DFT results

[DFT (r2SCAN)] Ga-Zn-O in the amorphous phase (Ga:Zn at. ratio 1:5), O atom (bonded to 4 Zn; 3.10 Å from the defect) at interstitial H (charge -1; as a hydroxyl; nearest metals Zn at 2.2 Å, Zn at 2.3 Å, Zn at 2.3 Å, Zn at 2.4 Å and Zn at 2.5 Å) (remark: such values missed their lab check; a learned potential made the glass; it may ionize in a larger cell; metals trap two of the electrons, and in HSE06 such forms are almost never as stable as charge +1): ¹⁷O NMR quadrupolar coupling parameter C_Q = -1.45 MHz, EFG tensor asymmetry = 0.59
[HSE06 on r²SCAN geometries] a-In–Ga–Zn–O with cation ratio In:Ga:Zn = 2:3:1, O atom (bonded to 2 Ga and 1 Zn; 3.10 Å from the defect) at an O vacancy holding one H (charge -1; as H on metal; the missing O was bonded to 1 In, 2 Ga and 1 Zn; nearest metals In at 1.6 Å, Ga at 2.0 Å, Ga at 2.1 Å, Zn at 2.7 Å and Ga at 3.5 Å) (remark: such values missed their lab check; a learned potential made the glass; it may ionize in a larger cell; metals trap two of the electrons, and in HSE06 such forms are almost never as stable as charge +1): ¹⁷O NMR quadrupolar coupling parameter C_Q = 5.74 MHz
[r²SCAN with semicore states] amorphous In-Ga oxide (In:Ga = 1:2), O atom (bonded to 2 In and 2 Ga at 1.97 to 2.25 Å), defect-free, quenched sample 7 (remark: such values missed their lab check; a learned potential made the glass): ¹⁷O NMR quadrupolar coupling parameter C_Q = -2.13 MHz
[DFT (r2SCAN)] Ga-Zn-O in the amorphous phase (Ga:Zn at. ratio 5:1), O atom (bonded to 1 Ga and 2 Zn; 3.21 Å from the defect) at an O vacancy holding one H (charge +1; as H on metal; the missing O was bonded to 2 Ga and 1 Zn; nearest metals Ga at 1.8 Å, Ga at 2.2 Å, Zn at 2.4 Å, Ga at 2.9 Å and Ga at 3.1 Å) (remark: such values missed their lab check; a learned potential made the glass): ¹⁷O NMR quadrupolar coupling parameter C_Q = 4.92 MHz, EFG tensor asymmetry = 0.48
[LAK on r²SCAN geometries] Ga-Zn-O in the amorphous phase (Ga:Zn at. ratio 1:1), O atom (bonded to 2 Ga and 2 Zn at 1.99 to 2.05 Å), melt-quench model no. 4, without defects (remark: such values missed their lab check; a learned potential made the glass; the sign means little, as η is near 1): ¹⁷O NMR quadrupolar coupling parameter C_Q = 2.38 MHz
[LAK on r²SCAN geometries] a-In–Ga–Zn–O with cation ratio In:Ga:Zn = 1:4:1, O atom (bonded to 2 In, 1 Ga and 1 Zn at 2.04 to 2.33 Å), melt-quench model no. 7, without defects (remark: such values missed their lab check; a learned potential made the glass): ¹⁷O NMR quadrupolar coupling parameter C_Q = 3.06 MHz
[HSE06 on r²SCAN geometries] amorphous Ga-Zn oxide (Ga:Zn = 2:1), O atom (bonded to 2 Ga and 1 Zn; 2.65 Å from the defect) at an O vacancy holding two H (charge +2; as one H on metal and a hydroxyl; the missing O was bonded to 2 Ga and 2 Zn; nearest metals Ga at 1.9 Å, Zn at 1.9 Å, Ga at 2.4 Å, Zn at 2.5 Å and Zn at 3.3 Å) (remark: such values missed their lab check; a learned potential made the glass): ¹⁷O NMR quadrupolar coupling parameter C_Q = 5.10 MHz
[LAK on r²SCAN geometries] amorphous In-Ga oxide (In:Ga = 2:1), O atom (bonded to 3 In and 1 Ga; 3.48 Å from the defect) at interstitial H (charge +1; as a hydroxyl; nearest metals In at 2.5 Å, In at 2.7 Å, Ga at 2.7 Å, In at 2.7 Å and In at 2.9 Å) (remark: such values missed their lab check; a learned potential made the glass): ¹⁷O NMR quadrupolar coupling parameter C_Q = 2.31 MHz
[HSE06 on r²SCAN geometries] Ga-Zn-O in the amorphous phase (Ga:Zn at. ratio 1:2), O atom (bonded to 4 Zn; 3.12 Å from the defect) at an O vacancy holding one H (charge -1; as H on metal; the missing O was bonded to 4 Zn; nearest metals Zn at 1.8 Å, Zn at 1.8 Å, Zn at 2.0 Å, Zn at 2.2 Å and Ga at 3.1 Å) (remark: such values missed their lab check; a learned potential made the glass; it may ionize in a larger cell; metals trap two of the electrons, and in HSE06 such forms are almost never as stable as charge +1): ¹⁷O NMR quadrupolar coupling parameter C_Q = 1.89 MHz
[DFT (r2SCAN)] In-Zn-O in the amorphous phase (In:Zn at. ratio 5:1), O atom (neighbours In at 2.07 Å (which has 5 O), In at 2.07 Å (6 O), In at 2.26 Å (6 O), In at 2.48 Å (6 O); 2.74 Å from the defect) at an O vacancy (charge +2; the missing O was bonded to 1 In and 2 Zn; nearest metals In at 2.2 Å, Zn at 2.3 Å, Zn at 2.5 Å, In at 3.2 Å and In at 3.7 Å) (remark: such values missed their lab check; a learned potential made the glass): ¹⁷O NMR quadrupolar coupling parameter C_Q = 3.41 MHz, EFG tensor asymmetry = 0.61
[DFT (r2SCAN)] In-Ga-O in the amorphous phase (In:Ga at. ratio 1:5), O atom (bonded to 1 In and 2 Ga; 3.83 Å from the defect) at an O vacancy holding two H (charge 0; as two H on metals; the missing O was bonded to 3 Ga; nearest metals Ga at 2.0 Å, Ga at 2.1 Å, Ga at 2.5 Å, Ga at 3.4 Å and In at 3.5 Å) (remark: such values missed their lab check; a learned potential made the glass): ¹⁷O NMR quadrupolar coupling parameter C_Q = 4.86 MHz, EFG tensor asymmetry = 0.25
[DFT (r2SCAN)] amorphous In-Ga oxide (In:Ga = 1:1), O atom (bonded to 1 In and 2 Ga; 2.82 Å from the defect) at interstitial H (charge +1; as a hydroxyl; nearest metals Ga at 2.3 Å, Ga at 2.4 Å, Ga at 2.7 Å, Ga at 2.8 Å and In at 2.9 Å) (remark: such values missed their lab check; a learned potential made the glass): ¹⁷O NMR quadrupolar coupling parameter C_Q = 3.98 MHz, EFG tensor asymmetry = 0.43
[DFT (r2SCAN)] In-Zn-O in the amorphous phase (In:Zn at. ratio 2:1), O atom (bonded to 3 In and 1 Zn; to 2 In and 1 Zn without the defect; 3.32 Å from the defect) at interstitial H (charge -1; as H on metal; nearest metals In at 1.8 Å, In at 1.9 Å, Zn at 2.6 Å, In at 3.2 Å and Zn at 3.5 Å) (remark: such values missed their lab check; a learned potential made the glass; usually not the lowest form at this charge): ¹⁷O NMR quadrupolar coupling parameter C_Q = 6.48 MHz, EFG tensor asymmetry = 0.44
[DFT (r2SCAN)] In-Zn-O in the amorphous phase (In:Zn at. ratio 1:5), O atom (bonded to 4 Zn; 3.12 Å from the defect) at interstitial H (charge +1; as a hydroxyl; nearest metals Zn at 2.3 Å, Zn at 2.4 Å, Zn at 2.6 Å, Zn at 2.7 Å and Zn at 2.8 Å) (remark: such values missed their lab check; a learned potential made the glass; includes a lasting rearrangement of the glass): ¹⁷O NMR quadrupolar coupling parameter C_Q = 2.61 MHz, EFG tensor asymmetry = 0.30
[LAK on r²SCAN geometries] amorphous InGaZnO4, O atom (bonded to 1 In, 1 Ga and 1 Zn; 2.80 Å from the defect) at an O vacancy with one H 4.0 Å away (charge -1; as H on metal; the missing O was bonded to 1 In, 1 Ga and 1 Zn; the metals nearest to the vacant site are Ga at 1.4 Å, In at 1.7 Å, Zn at 2.2 Å, Zn at 3.3 Å and In at 3.5 Å) (remark: such values missed their lab check; a learned potential made the glass; metals trap two of the electrons, and in HSE06 such forms are almost never as stable as charge +1): ¹⁷O NMR quadrupolar coupling parameter C_Q = 4.46 MHz
[DFT (r2SCAN)] a-In–Ga–Zn–O with cation ratio In:Ga:Zn = 3:2:1, O atom (bonded to 3 In and 1 Zn; to 3 In without the defect; 3.82 Å from the defect) at interstitial H (charge +1; as a hydroxyl; nearest metals Zn at 2.4 Å, In at 2.6 Å, Zn at 2.8 Å, Ga at 3.2 Å and Ga at 3.4 Å) (remark: such values missed their lab check; a learned potential made the glass): ¹⁷O NMR quadrupolar coupling parameter C_Q = -3.46 MHz, EFG tensor asymmetry = 0.11